Calculated properties

Crystal; System; Theory; Remark; Classical capture barrier from the configuration-coordinate curves (hole capture at charge -2) [eV]
m-HfO₂; nearest-neighbor Hᵢ–N_O pair, on O bonded to 4 Hf at 2.20 Å on average, magnetization 1 μB per cell at charge -1 and 0 μB per cell at charge -2, not the lowest-energy form at charge -1; DD-r²SCAN; "one charge is never the lowest (negative U); the pair isn't bound at some charges; the host also self-traps holes; from an extrapolated curve; such barriers missed their lab check, and real ones can be far lower"; 0.72